Relaxed structures from a DFT study of these cases:
- a 2-atom Fe cluster on monolayer 1T-PtSe2
- a single Fe adatom on monolayer 1T-PtSe2
- a 3-atom Fe cluster on monolayer 1T-PtSe2
- a 4-atom Fe cluster on monolayer 1T-PtSe2
- a 5-atom Fe cluster on monolayer 1T-PtSe2
- a 6-atom Fe cluster on monolayer 1T-PtSe2

They can include metastable forms and reference structures, such as a clean host or a free molecule. Learned potentials proposed many of the starting structures, and made any amorphous part.

A slab (FePt16Se32, net moment 4 μB), relaxed in r2SCAN+rVV10:
49
Lattice="14.7368 0 0 7.3684 12.7624 0 0 0 21.2" pbc="T T F"
Se 3.686 2.115 1.988
Se 7.368 2.138 2.03
Se 11.058 2.107 1.986
Se 14.736 2.127 1.965
Se 5.474 5.288 1.961
Se 9.265 5.286 1.958
Se 12.906 5.322 1.987
Se 16.57 5.325 1.988
Se 11.043 8.503 2.026
Se 14.737 8.515 2.022
Se 18.43 8.503 2.03
Se 7.369 8.571 1.958
Se 9.22 11.706 1.987
Se 12.901 11.695 2.022
Se 16.572 11.695 2.025
Se 20.248 11.713 1.986
Pt 7.371 6.382 3.175
Pt 0 0 3.303
Pt 3.684 0.001 3.331
Pt 11.052 0 3.335
Pt 1.84 3.19 3.302
Pt 5.497 3.192 3.339
Pt 9.24 3.19 3.335
Pt 12.895 3.191 3.303
Pt 3.671 6.355 3.339
Pt 11.069 6.354 3.334
Pt 14.738 6.381 3.331
Pt 5.541 9.598 3.335
Pt 9.195 9.6 3.334
Pt 12.892 9.57 3.349
Pt 7.368 0.003 3.352
Pt 16.581 9.57 3.352
Se 1.831 1.07 4.633
Se 12.906 1.07 4.634
Se 14.737 4.242 4.633
Se 5.518 1.067 4.671
Se 9.22 1.064 4.672
Se 3.659 4.24 4.663
Se 11.074 4.239 4.659
Se 7.367 4.314 4.66
Se 5.577 7.413 4.66
Se 9.162 7.416 4.66
Se 12.897 7.436 4.668
Se 16.577 7.436 4.671
Se 11.046 10.642 4.668
Se 14.736 10.635 4.675
Se 18.426 10.643 4.672
Se 7.366 10.662 4.659
Fe 7.366 6.379 5.925

A slab (FePt16Se32, net moment 4 μB), relaxed in r2SCAN+rVV10:
49
Lattice="14.7368 0 0 7.3684 12.7624 0 0 0 21.2" pbc="T T F"
Se 7.417 2.094 1.911
Se 11.014 2.104 1.915
Se 16.574 11.758 1.911
Se 3.658 2.145 2.025
Se 14.765 2.147 2.021
Se 5.491 5.335 2.025
Se 9.209 5.329 1.972
Se 12.927 5.332 2.021
Se 7.369 8.509 1.994
Se 11.051 8.509 1.995
Se 14.739 8.476 2.025
Se 18.418 8.469 2.025
Se 9.211 11.697 1.995
Se 12.884 11.693 1.976
Se 20.272 11.692 1.972
Se 16.579 5.318 2.091
Pt 7.373 0.003 3.272
Pt 11.047 0.005 3.269
Pt 5.559 3.172 3.293
Pt 9.212 3.183 3.268
Pt 12.868 3.175 3.297
Pt 7.37 6.382 3.318
Pt 11.051 6.381 3.317
Pt 5.527 9.573 3.318
Pt 9.211 9.572 3.322
Pt 12.893 9.573 3.321
Pt 16.58 9.61 3.293
Pt 7.367 12.761 3.317
Pt 11.052 12.76 3.322
Pt 1.844 3.182 3.412
Pt 3.69 6.385 3.416
Pt 14.73 6.387 3.412
Se 5.553 1.054 4.622
Se 9.211 1.064 4.597
Se 12.871 1.057 4.618
Se 7.389 4.235 4.614
Se 11.034 4.237 4.617
Se 9.212 7.439 4.64
Se 7.364 10.639 4.64
Se 11.057 10.638 4.643
Se 14.741 10.663 4.622
Se 18.415 10.662 4.615
Se 1.84 1.029 4.675
Se 5.558 7.463 4.675
Se 12.863 7.46 4.675
Se 3.73 4.224 4.779
Se 14.687 4.225 4.778
Se 16.576 7.501 4.779
Fe 16.576 5.318 5.68

A slab (FePt16Se32, net moment 3.5 μB), relaxed in r2SCAN+rVV10:
49
Lattice="14.7368 0 0 7.3684 12.7624 0 0 0 21.2" pbc="T T F"
Se 3.681 2.112 1.989
Se 7.369 2.138 2.029
Se 11.059 2.111 1.986
Se 14.738 2.128 1.96
Se 5.473 5.287 1.959
Se 9.263 5.287 1.959
Se 12.909 5.323 1.988
Se 16.564 5.323 1.989
Se 11.042 8.502 2.03
Se 14.736 8.516 2.025
Se 18.431 8.503 2.029
Se 7.368 8.569 1.959
Se 9.222 11.709 1.988
Se 12.901 11.695 2.025
Se 16.572 11.695 2.024
Se 20.252 11.713 1.986
Pt 7.368 6.381 3.174
Pt 3.684 0 3.334
Pt 11.053 0 3.333
Pt 14.737 0.004 3.302
Pt 5.496 3.191 3.336
Pt 9.242 3.19 3.334
Pt 12.898 3.189 3.302
Pt 16.577 3.189 3.303
Pt 3.669 6.355 3.336
Pt 11.068 6.354 3.336
Pt 14.736 6.381 3.334
Pt 5.541 9.599 3.334
Pt 9.194 9.599 3.336
Pt 7.369 0.003 3.352
Pt 12.891 9.57 3.352
Pt 16.582 9.57 3.352
Se 1.831 1.07 4.635
Se 12.906 1.07 4.634
Se 14.737 4.242 4.635
Se 5.517 1.065 4.67
Se 9.221 1.065 4.669
Se 3.659 4.24 4.659
Se 11.078 4.238 4.656
Se 7.368 4.314 4.661
Se 5.578 7.414 4.661
Se 9.157 7.414 4.661
Se 12.897 7.435 4.67
Se 16.576 7.436 4.67
Se 11.045 10.642 4.67
Se 14.736 10.635 4.675
Se 18.428 10.643 4.669
Se 7.367 10.666 4.656
Fe 7.364 6.378 5.924

A slab (FePt16Se32, net moment 3.5 μB), relaxed in r2SCAN+rVV10:
49
Lattice="14.7368 0 0 7.3684 12.7624 0 0 0 21.2" pbc="T T F"
Se 7.366 2.182 1.903
Se 5.572 5.288 1.903
Se 9.173 5.296 1.907
Se 3.671 2.12 1.972
Se 11.066 2.12 1.97
Se 14.737 2.127 1.995
Se 12.928 5.338 2.029
Se 16.546 5.34 2.03
Se 7.369 8.523 1.97
Se 11.087 8.526 2.029
Se 18.386 8.526 2.027
Se 9.21 11.699 1.995
Se 12.897 11.659 2.03
Se 16.577 11.659 2.027
Se 20.263 11.699 1.994
Se 14.736 8.508 2.103
Pt 0 0 3.319
Pt 3.683 0.001 3.32
Pt 7.368 0.034 3.293
Pt 11.054 0.002 3.318
Pt 1.843 3.189 3.32
Pt 5.531 3.194 3.263
Pt 9.204 3.195 3.259
Pt 12.894 3.188 3.32
Pt 3.714 6.364 3.293
Pt 7.369 6.374 3.259
Pt 11.024 6.364 3.295
Pt 5.529 9.572 3.318
Pt 9.208 9.572 3.32
Pt 14.736 6.372 3.424
Pt 12.886 9.576 3.424
Pt 16.587 9.577 3.421
Se 1.845 1.065 4.641
Se 5.532 1.093 4.615
Se 9.204 1.094 4.612
Se 12.891 1.065 4.64
Se 3.713 4.245 4.615
Se 11.023 4.243 4.615
Se 7.369 4.254 4.585
Se 5.549 7.423 4.612
Se 9.187 7.425 4.615
Se 7.368 10.632 4.64
Se 14.737 4.214 4.679
Se 11.018 10.655 4.679
Se 18.456 10.655 4.677
Se 12.838 7.412 4.784
Se 16.629 7.419 4.785
Se 14.74 10.692 4.785
Fe 14.73 8.505 5.671

A slab (FePt16Se32, net moment 4 μB), relaxed in r2SCAN+rVV10:
49
Lattice="14.7368 0 0 7.3684 12.7624 0 0 0 21.2" pbc="T T F"
Se 13.017 11.616 1.841
Se 3.704 2.146 1.902
Se 7.407 2.135 1.918
Se 5.554 5.348 1.922
Se 16.572 5.415 1.882
Se 14.739 8.497 1.941
Se 18.434 8.511 1.938
Se 16.592 11.701 1.931
Se 11.094 2.139 1.995
Se 9.235 5.334 1.961
Se 12.917 5.291 1.998
Se 7.399 8.54 1.995
Se 11.041 8.539 1.99
Se 20.358 11.752 2.047
Se 14.778 2.043 2.163
Se 9.151 11.788 2.158
Pt 3.76 0.027 3.212
Pt 1.9 3.235 3.242
Pt 5.571 3.216 3.229
Pt 18.426 6.396 3.248
Pt 14.755 12.754 3.238
Pt 11.051 0.006 3.298
Pt 9.231 3.201 3.281
Pt 7.389 6.396 3.283
Pt 11.069 6.392 3.296
Pt 14.755 6.378 3.29
Pt 5.534 9.569 3.302
Pt 12.909 9.582 3.277
Pt 16.59 9.574 3.252
Pt 12.911 3.185 3.369
Pt 9.216 9.595 3.361
Pt 22.062 12.744 3.601
Se 5.539 1.124 4.601
Se 9.197 1.067 4.598
Se 3.748 4.231 4.615
Se 7.385 4.263 4.589
Se 11.048 4.276 4.635
Se 14.805 4.254 4.637
Se 5.524 7.433 4.6
Se 9.229 7.437 4.632
Se 12.911 7.453 4.625
Se 16.599 7.456 4.591
Se 14.758 10.644 4.58
Se 18.412 10.631 4.61
Se 11.1 10.703 4.609
Se 12.771 1.082 4.742
Se 7.329 10.531 4.737
Fe 2.791 1.585 4.827
Se 1.046 0.666 5.868

A slab (FePt16Se32, net moment 2.5 μB), relaxed in PBEsol:
49
Lattice="14.8016 0 0 7.4008 12.8186 0 0 0 21.2933" pbc="T T F"
Se 3.687 2.121 2.039
Se 11.112 2.12 2.04
Se 14.803 2.137 2.03
Se 5.464 5.291 1.967
Se 9.339 5.29 1.967
Se 12.971 5.339 2.041
Se 16.632 5.337 2.04
Se 7.4 8.647 1.968
Se 9.259 11.768 2.041
Se 20.344 11.768 2.04
Se 7.402 2.149 2.075
Se 11.092 8.54 2.073
Se 18.513 8.54 2.075
Se 14.801 8.554 2.077
Se 12.958 11.745 2.077
Se 16.645 11.746 2.078
Pt 7.401 6.409 3.089
Pt -0.001 0.001 3.333
Pt 1.85 3.204 3.337
Pt 5.521 3.208 3.348
Pt 12.952 3.204 3.333
Pt 3.689 6.382 3.348
Pt 11.112 6.383 3.349
Pt 9.234 9.636 3.349
Pt 3.701 0.001 3.354
Pt 7.4 0.006 3.372
Pt 11.102 0 3.355
Pt 9.28 3.209 3.351
Pt 14.803 6.409 3.354
Pt 5.569 9.637 3.351
Pt 12.947 9.611 3.375
Pt 16.657 9.611 3.372
Se 1.842 1.071 4.632
Se 12.96 1.073 4.633
Se 3.687 4.265 4.644
Se 11.117 4.265 4.643
Se 14.8 4.264 4.632
Se 7.399 4.38 4.623
Se 5.643 7.423 4.623
Se 9.158 7.423 4.624
Se 7.402 10.7 4.643
Se 5.543 1.075 4.661
Se 9.259 1.074 4.661
Se 12.95 7.466 4.661
Se 16.654 7.467 4.662
Se 11.091 10.687 4.661
Se 14.803 10.683 4.667
Se 18.511 10.686 4.661
Fe 7.399 6.408 5.746

A slab (FePt16Se32, net moment 2.5 μB), relaxed in rev-vdW-DF2:
49
Lattice="14.8747 0 0 7.4374 12.8819 0 0 0 21.3984" pbc="T T F"
Se 3.709 2.128 2.021
Se 11.167 2.128 2.021
Se 14.874 2.147 1.998
Se 5.503 5.324 1.964
Se 9.372 5.324 1.963
Se 13.037 5.368 2.022
Se 16.713 5.368 2.021
Se 7.437 8.675 1.963
Se 9.308 11.827 2.022
Se 20.442 11.827 2.021
Se 7.437 2.16 2.061
Se 11.145 8.581 2.061
Se 14.875 8.595 2.06
Se 18.605 8.581 2.061
Se 13.021 11.805 2.06
Se 16.728 11.805 2.061
Pt 7.437 6.441 3.141
Pt 14.875 0.003 3.34
Pt 13.018 3.219 3.34
Pt 16.731 3.219 3.34
Pt 3.718 0 3.373
Pt 7.437 0.005 3.387
Pt 11.156 0 3.373
Pt 5.546 3.225 3.365
Pt 9.329 3.225 3.364
Pt 3.706 6.411 3.365
Pt 11.168 6.411 3.365
Pt 14.875 6.441 3.373
Pt 5.598 9.687 3.364
Pt 9.277 9.687 3.365
Pt 13.011 9.659 3.386
Pt 16.739 9.659 3.387
Se 1.848 1.08 4.675
Se 5.57 1.081 4.706
Se 9.305 1.081 4.706
Se 13.027 1.08 4.675
Se 3.696 4.281 4.689
Se 11.178 4.281 4.689
Se 14.875 4.281 4.675
Se 7.437 4.383 4.691
Se 5.655 7.47 4.69
Se 9.219 7.47 4.689
Se 13.013 7.504 4.706
Se 16.737 7.504 4.706
Se 11.146 10.738 4.706
Se 14.874 10.735 4.711
Se 18.604 10.738 4.706
Se 7.437 10.76 4.689
Fe 7.436 6.44 5.847

A slab (Fe2Pt16Se32, net moment 6 μB), relaxed in r2SCAN+rVV10:
50
Lattice="14.7368 0 0 7.3684 12.7624 0 0 0 21.2" pbc="T T F"
Se 14.726 2.223 1.878
Se 12.965 5.255 1.869
Se 16.575 5.304 1.902
Se 14.736 8.512 1.934
Se 3.697 2.124 1.956
Se 7.367 2.125 1.989
Se 11.041 2.126 1.967
Se 9.149 5.341 2.04
Se 11.014 8.525 1.999
Se 18.458 8.52 2.008
Se 9.199 11.644 2.036
Se 12.896 11.701 1.976
Se 16.576 11.702 1.978
Se 20.27 11.663 2.026
Se 5.59 5.349 2.053
Se 7.366 8.517 2.194
Pt 16.576 3.2 3.248
Pt 11.082 6.358 3.233
Pt 14.745 6.369 3.233
Pt 3.689 0 3.305
Pt 11.045 0.001 3.313
Pt 14.742 0.043 3.263
Pt 5.529 3.186 3.316
Pt 9.206 3.188 3.316
Pt 12.896 3.193 3.268
Pt 3.673 6.364 3.283
Pt 12.897 9.568 3.288
Pt 16.572 9.57 3.293
Pt 14.736 12.76 3.311
Pt 7.377 6.352 3.484
Pt 9.251 9.575 3.467
Pt 20.214 9.59 3.456
Se 1.834 1.094 4.59
Se 5.522 1.063 4.63
Se 9.213 1.064 4.633
Se 12.902 1.087 4.607
Se 3.66 4.243 4.611
Se 11.077 4.257 4.6
Se 14.742 4.259 4.578
Se 12.911 7.41 4.561
Se 16.556 7.425 4.589
Se 14.734 10.621 4.617
Se 7.367 4.182 4.71
Se 11.119 10.664 4.677
Se 18.349 10.664 4.677
Se 5.36 7.405 4.888
Se 9.369 7.372 4.894
Se 7.319 10.777 4.884
Fe 7.388 8.467 5.245
Fe 7.427 9.573 7.165

A slab (Fe2Pt16Se32, net moment 6 μB), relaxed in r2SCAN+rVV10:
50
Lattice="14.7368 0 0 7.3684 12.7624 0 0 0 21.2" pbc="T T F"
Se 3.695 2.123 1.94
Se 7.294 2.08 1.887
Se 14.815 2.079 1.89
Se 11.054 8.585 1.894
Se 9.221 11.687 1.938
Se 12.908 11.688 1.938
Se 11.04 2.143 1.961
Se 5.519 5.319 1.958
Se 9.221 5.312 1.961
Se 12.871 5.323 1.967
Se 16.56 5.317 1.978
Se 7.362 8.511 1.959
Se 14.738 8.476 1.981
Se 18.421 8.506 1.967
Se 16.602 11.709 1.976
Se 20.255 11.71 1.975
Pt 12.878 3.2 3.213
Pt 0.017 0.002 3.278
Pt 7.371 0.002 3.271
Pt 11.039 0.011 3.312
Pt 1.845 3.172 3.278
Pt 5.534 3.185 3.27
Pt 9.206 3.192 3.253
Pt 7.367 6.38 3.276
Pt 11.044 6.384 3.262
Pt 14.717 6.384 3.318
Pt 18.416 6.378 3.293
Pt 9.216 9.565 3.272
Pt 12.892 9.564 3.273
Pt 16.577 9.57 3.29
Pt 20.261 9.574 3.292
Pt 11.064 12.754 3.26
Fe 10.995 4.278 4.549
Se 1.861 1.05 4.593
Se 5.53 1.058 4.591
Se 9.198 1.096 4.613
Se 12.913 1.079 4.643
Se 3.69 4.244 4.61
Se 7.387 4.249 4.597
Se 14.735 4.224 4.648
Se 5.528 7.441 4.609
Se 9.217 7.431 4.602
Se 12.857 7.44 4.621
Se 16.575 7.448 4.623
Se 7.377 10.631 4.61
Se 11.058 10.633 4.593
Se 14.732 10.636 4.613
Se 18.414 10.634 4.621
Fe 12.77 3.214 5.858
Se 11.062 4.358 6.863

A slab (Fe2Pt16Se32, net moment 6 μB), relaxed in r2SCAN+rVV10:
50
Lattice="14.7368 0 0 7.3684 12.7624 0 0 0 21.2" pbc="T T F"
Se 14.736 2.194 1.874
Se 12.921 5.286 1.872
Se 16.55 5.285 1.871
Se 14.737 8.518 1.928
Se 3.703 2.122 1.954
Se 7.368 2.126 1.991
Se 11.035 2.123 1.955
Se 11.011 8.527 2.01
Se 18.462 8.526 2.008
Se 9.201 11.646 2.039
Se 20.272 11.647 2.039
Se 12.896 11.7 1.979
Se 16.578 11.7 1.978
Se 5.596 5.348 2.057
Se 9.141 5.348 2.058
Se 7.369 8.514 2.212
Pt 12.898 3.194 3.239
Pt 16.576 3.194 3.239
Pt 14.737 6.368 3.216
Pt 3.691 0.003 3.309
Pt 11.045 0.003 3.308
Pt 14.737 0.027 3.28
Pt 5.531 3.186 3.318
Pt 9.206 3.186 3.317
Pt 11.07 6.357 3.258
Pt 18.404 6.357 3.255
Pt 12.899 9.568 3.292
Pt 16.575 9.568 3.292
Pt 14.737 12.759 3.309
Pt 7.368 6.353 3.501
Pt 9.262 9.586 3.472
Pt 20.212 9.586 3.47
Se 1.834 1.095 4.595
Se 5.524 1.063 4.63
Se 9.212 1.063 4.631
Se 12.901 1.096 4.595
Se 3.654 4.245 4.597
Se 11.083 4.243 4.598
Se 14.737 4.257 4.556
Se 12.919 7.411 4.569
Se 16.555 7.411 4.568
Se 14.737 10.619 4.616
Se 7.369 4.176 4.717
Se 11.13 10.672 4.683
Se 18.345 10.672 4.681
Se 5.323 7.426 4.898
Se 9.415 7.425 4.9
Se 7.37 10.754 4.894
Fe 7.367 8.43 5.248
Fe 7.354 9.497 7.176

A slab (Fe2Pt16Se32, net moment 6 μB), relaxed in r2SCAN+rVV10:
50
Lattice="14.7368 0 0 7.3684 12.7624 0 0 0 21.2" pbc="T T F"
Se 7.371 2.211 1.891
Se 5.535 5.31 1.94
Se 9.226 5.309 1.94
Se 7.387 8.502 1.935
Se 10.986 8.465 1.893
Se 18.5 8.464 1.887
Se 3.679 2.133 1.959
Se 11.056 2.1 1.979
Se 14.738 2.128 1.968
Se 12.922 5.33 1.982
Se 16.57 5.333 1.978
Se 14.72 8.524 1.963
Se 9.205 11.703 1.958
Se 12.905 11.693 1.96
Se 16.558 11.704 1.96
Se 20.247 11.702 1.975
Pt 16.562 9.581 3.209
Pt 3.684 0.002 3.276
Pt 7.364 0.002 3.257
Pt 11.034 0.005 3.315
Pt 14.734 -0.001 3.292
Pt 5.534 3.186 3.271
Pt 9.209 3.186 3.273
Pt 12.895 3.191 3.293
Pt 16.579 3.196 3.293
Pt 3.703 6.388 3.276
Pt 7.383 6.375 3.259
Pt 11.058 6.386 3.274
Pt 14.725 6.396 3.317
Pt 5.532 9.556 3.274
Pt 9.22 9.569 3.27
Pt 12.889 9.576 3.26
Se 1.846 1.063 4.609
Se 5.538 1.051 4.599
Se 9.174 1.056 4.617
Se 12.893 1.068 4.623
Se 3.695 4.255 4.611
Se 7.375 4.254 4.593
Se 11.048 4.256 4.615
Se 14.732 4.255 4.625
Se 5.548 7.436 4.59
Se 9.216 7.441 4.591
Se 12.881 7.48 4.62
Se 16.604 7.465 4.645
Se 7.375 10.627 4.607
Se 11.069 10.635 4.6
Se 18.414 10.608 4.641
Fe 14.684 10.671 4.551
Fe 16.495 9.668 5.858
Se 14.675 10.614 6.869

A slab (Fe2Pt16Se32, net moment 6 μB), relaxed in r2SCAN+rVV10:
50
Lattice="14.7368 0 0 7.3684 12.7624 0 0 0 21.2" pbc="T T F"
Se 16.58 5.524 1.81
Se 14.732 8.573 1.916
Se 18.433 8.551 1.938
Se 3.672 2.063 2.041
Se 7.35 2.145 2.015
Se 11.069 2.142 2.019
Se 14.744 2.075 2.045
Se 5.522 5.299 1.991
Se 9.207 5.314 2.002
Se 12.894 5.296 1.984
Se 7.379 8.509 2.011
Se 11.039 8.511 2.006
Se 12.886 11.723 1.994
Se 16.585 11.741 1.963
Se 20.29 11.728 2.016
Se 9.21 11.702 2.096
Pt 16.575 3.296 3.141
Pt 14.749 6.429 3.243
Pt 7.369 0.011 3.316
Pt 11.058 0.013 3.327
Pt 5.515 3.175 3.348
Pt 9.209 3.194 3.332
Pt 7.361 6.373 3.324
Pt 11.057 6.374 3.318
Pt 18.405 6.425 3.26
Pt 12.899 9.576 3.301
Pt 16.581 9.604 3.261
Pt 20.261 9.575 3.313
Pt 12.901 3.181 3.352
Pt 9.211 9.552 3.37
Pt 7.36 12.735 3.431
Pt 11.072 12.724 3.419
Se 3.634 4.28 4.617
Se 14.767 4.295 4.623
Se 5.506 7.443 4.631
Se 12.916 7.445 4.617
Se 16.572 7.484 4.575
Se 14.748 10.637 4.615
Se 18.411 10.636 4.626
Se 5.553 1.061 4.69
Se 9.209 1.061 4.651
Se 12.875 1.072 4.704
Se 7.364 4.255 4.657
Se 11.05 4.26 4.658
Se 9.211 7.412 4.661
Se 7.339 10.576 4.703
Se 11.088 10.57 4.696
Se 1.843 0.677 5.008
Fe 1.774 2.945 5.695
Fe 1.358 1.475 7.315

A slab (Fe2Pt16Se32, net moment 6 μB), relaxed in r2SCAN+rVV10:
50
Lattice="14.7368 0 0 7.3684 12.7624 0 0 0 21.2" pbc="T T F"
Se 5.761 5.149 1.781
Se 16.572 11.846 1.793
Se 20.283 11.825 1.829
Se 3.668 2.112 1.947
Se 7.407 2.114 1.871
Se 11.102 2.209 1.884
Se 14.751 2.176 1.96
Se 9.209 5.381 1.971
Se 7.303 8.486 2.044
Se 11.052 8.518 2.029
Se 18.433 8.477 2.018
Se 9.203 11.677 1.964
Se 12.889 11.656 1.972
Se 13.004 5.422 2.091
Se 16.565 5.403 2.151
Se 14.779 8.457 2.17
Pt 11.059 0.073 3.159
Pt 5.579 3.132 3.239
Pt 9.232 3.208 3.215
Pt 3.869 6.231 3.165
Pt 16.587 9.708 3.242
Pt 14.754 12.759 3.229
Pt 14.729 0.017 3.253
Pt 12.913 3.224 3.298
Pt 16.565 3.181 3.328
Pt 7.359 6.326 3.312
Pt 11.043 6.403 3.345
Pt 9.181 9.569 3.324
Pt 20.238 9.65 3.285
Pt 11.046 12.745 3.285
Pt 12.89 9.572 3.37
Pt 14.761 6.405 3.613
Se 9.229 1.083 4.524
Se 1.834 1.034 4.611
Se 5.547 1.024 4.598
Se 12.875 1.075 4.56
Se 3.747 4.109 4.621
Se 7.393 4.182 4.591
Se 11.039 4.247 4.62
Fe 18.129 8.267 4.622
Se 11.025 10.65 4.644
Se 7.327 10.673 4.598
Se 14.763 10.689 4.622
Se 18.416 10.764 4.636
Se 14.733 4.17 4.738
Se 9.169 7.444 4.663
Se 12.804 7.477 4.765
Se 5.504 7.151 5.064
Se 16.068 7.414 5.635
Fe 18.047 6.168 5.723

A slab (Fe2Pt16Se32, net moment 6 μB), relaxed in r2SCAN+rVV10:
50
Lattice="14.7368 0 0 7.3684 12.7624 0 0 0 21.2" pbc="T T F"
Se 7.342 2.275 1.834
Se 5.648 5.215 1.83
Se 9.21 5.317 1.887
Se 3.667 2.117 1.988
Se 11.069 2.108 1.956
Se 14.736 2.12 2.008
Se 12.928 5.332 2.025
Se 7.36 8.531 1.956
Se 11.079 8.529 2.022
Se 18.412 8.504 1.983
Se 9.203 11.702 2.007
Se 16.571 11.694 1.984
Se 20.259 11.697 2.008
Se 16.517 5.361 2.066
Se 14.711 8.494 2.147
Se 12.902 11.625 2.065
Pt 7.377 0.056 3.239
Pt 9.203 3.206 3.221
Pt 3.736 6.36 3.236
Pt 7.378 6.366 3.221
Pt 11.04 0.019 3.318
Pt 5.527 3.19 3.268
Pt 12.891 3.187 3.319
Pt 16.574 3.191 3.332
Pt 11.02 6.362 3.278
Pt 5.535 9.551 3.317
Pt 9.205 9.571 3.318
Pt 16.594 9.58 3.348
Pt 11.05 12.758 3.332
Pt 22.102 12.761 3.337
Pt 14.703 6.37 3.477
Pt 12.865 9.549 3.475
Se 5.548 1.083 4.606
Se 9.181 1.117 4.57
Se 12.883 1.072 4.65
Se 11.013 4.239 4.602
Se 3.714 4.265 4.604
Se 7.38 4.26 4.559
Se 5.556 7.391 4.567
Se 9.177 7.418 4.601
Se 7.369 10.621 4.649
Se 1.848 1.067 4.652
Se 14.724 4.204 4.699
Se 11.002 10.65 4.699
Se 18.444 10.648 4.694
Se 12.741 7.36 4.86
Se 16.723 7.441 4.907
Se 14.807 10.766 4.906
Fe 14.709 8.49 5.437
Fe 16.694 9.639 6.105

A slab (Fe2Pt16Se32, net moment 6 μB), relaxed in r2SCAN+rVV10:
50
Lattice="14.7368 0 0 7.3684 12.7624 0 0 0 21.2" pbc="T T F"
Se 12.78 5.248 1.795
Se 10.933 8.466 1.827
Se 16.602 11.994 1.773
Se 11.048 2.172 1.867
Se 9.111 5.319 1.876
Se 20.28 11.693 1.938
Se 3.679 2.118 2.038
Se 7.312 2.084 1.977
Se 14.779 2.15 1.968
Se 7.316 8.498 1.958
Se 14.756 8.536 2.025
Se 9.24 11.704 1.961
Se 5.386 5.35 2.091
Se 12.95 11.65 2.058
Se 16.61 5.379 2.178
Se 18.35 8.438 2.163
Pt 11.078 0.09 3.223
Pt 9.185 3.204 3.21
Pt 12.887 3.206 3.224
Pt 10.986 6.353 3.158
Pt 16.612 9.809 3.16
Pt 0.018 0.004 3.272
Pt 7.424 0.011 3.329
Pt 14.628 6.326 3.258
Pt 7.33 6.38 3.296
Pt 12.846 9.511 3.303
Pt 5.538 9.567 3.325
Pt 9.2 9.558 3.25
Pt 11.071 12.734 3.331
Pt 1.846 3.182 3.376
Pt 5.516 3.167 3.352
Pt 18.397 6.381 3.618
Se 11.024 4.261 4.52
Se 1.838 1.024 4.642
Se 9.266 1.131 4.585
Se 12.923 1.101 4.589
Se 7.386 4.248 4.617
Se 14.674 4.248 4.619
Se 9.21 7.423 4.556
Se 12.777 7.372 4.625
Fe 15.101 8.393 4.633
Se 7.399 10.649 4.604
Se 11.036 10.577 4.606
Se 18.499 10.765 4.598
Se 5.55 1.024 4.674
Se 5.605 7.488 4.739
Se 3.705 4.15 4.771
Se 14.975 10.768 5.093
Se 16.861 7.026 5.617
Fe 16.93 9.369 5.724

A slab (Fe2Pt16Se32, net moment 6 μB), relaxed in r2SCAN+rVV10:
50
Lattice="14.7368 0 0 7.3684 12.7624 0 0 0 21.2" pbc="T T F"
Se 7.378 2.13 2.011
Se 11.052 2.128 2.027
Se 14.725 2.107 2.026
Se 3.686 2.15 1.976
Se 5.504 5.302 1.962
Se 9.224 5.327 2.028
Se 12.872 5.317 2.026
Se 16.564 5.308 1.967
Se 7.332 8.488 1.953
Se 11.098 8.479 1.98
Se 14.758 8.497 1.974
Se 18.392 8.494 1.958
Se 9.204 11.75 1.981
Se 12.89 11.696 2.01
Se 16.585 11.707 2.01
Se 20.278 11.708 2.027
Pt 9.2 9.569 3.228
Pt 3.679 0.032 3.32
Pt 7.37 0.001 3.334
Pt 11.055 -0.001 3.347
Pt 5.526 3.197 3.317
Pt 9.211 3.194 3.348
Pt 12.894 3.19 3.349
Pt 16.578 3.192 3.316
Pt 7.347 6.38 3.309
Pt 14.738 6.378 3.314
Pt 18.407 6.373 3.288
Pt 12.924 9.551 3.32
Pt 16.584 9.568 3.315
Pt 20.25 9.555 3.306
Pt 0.009 0.009 3.369
Pt 11.066 6.386 3.368
Se 3.68 4.261 4.632
Se 5.503 7.433 4.619
Se 16.583 7.438 4.63
Se 1.853 1.084 4.672
Se 5.527 1.075 4.655
Se 9.206 1.061 4.667
Se 12.89 1.066 4.687
Se 7.357 4.263 4.653
Se 11.053 4.251 4.686
Se 14.747 4.26 4.655
Se 12.92 7.443 4.671
Se 9.192 7.482 4.684
Se 7.384 10.603 4.688
Se 11.072 10.644 4.655
Se 14.749 10.631 4.655
Se 18.422 10.621 4.651
Fe 9.117 9.53 5.988
Fe 10.726 10.559 7.06

A slab (Fe2Pt16Se32, net moment 6 μB), relaxed in PBEsol:
50
Lattice="14.8016 0 0 7.4008 12.8186 0 0 0 21.2933" pbc="T T F"
Se 3.703 2.165 2.013
Se 5.531 5.324 2.006
Se 16.646 5.337 2.008
Se 7.369 8.527 1.99
Se 11.138 8.516 2.038
Se 14.829 8.532 2.011
Se 18.475 8.533 2.002
Se 9.241 11.797 2.038
Se 7.409 2.134 2.055
Se 11.103 2.138 2.066
Se 14.79 2.114 2.062
Se 12.926 5.343 2.063
Se 9.27 5.356 2.078
Se 12.944 11.745 2.065
Se 16.653 11.759 2.053
Se 20.376 11.76 2.076
Pt 9.231 9.603 3.247
Pt 3.693 0.033 3.339
Pt 5.55 3.209 3.331
Pt 16.648 3.205 3.319
Pt 7.379 6.411 3.32
Pt 14.802 6.406 3.317
Pt 18.495 6.405 3.305
Pt 5.54 9.593 3.316
Pt 12.98 9.59 3.339
Pt 16.655 9.61 3.328
Pt 0.011 0.013 3.396
Pt 7.402 0.001 3.357
Pt 11.104 0 3.355
Pt 9.253 3.207 3.358
Pt 12.954 3.206 3.357
Pt 11.117 6.414 3.395
Se 5.548 1.081 4.641
Se 3.692 4.278 4.608
Se 7.391 4.284 4.63
Se 14.815 4.281 4.634
Se 5.53 7.467 4.61
Se 16.653 7.467 4.607
Se 14.814 10.673 4.64
Se 18.506 10.667 4.627
Se 1.867 1.098 4.661
Se 9.252 1.068 4.652
Se 12.942 1.075 4.667
Se 11.103 4.263 4.668
Se 9.229 7.501 4.681
Se 12.987 7.476 4.659
Se 7.406 10.653 4.68
Se 11.107 10.687 4.66
Fe 9.173 9.578 5.893
Fe 10.689 10.533 6.956
